[HSE12s] Bi2 Ga1 Zr6 [P-62m]: average volume per atom = 22.6 A^3/atom